First-principles data

[rev-vdW-DF2] bilayer of PtSSe (S-Pt-Se from the bottom) on GaS midway between AbbA BcA and AbbA CaB stacking, stacking written from the bottom layer up, anion sites capitalized, lattice mismatch fully accommodated by strain (remark: not checked against measurements; sensitive to the choice of valence shells): energy relative to AbbA BcA stacking = 21.39 meV per unit cell, interlayer spacing between the facing atomic planes = 3.076 Å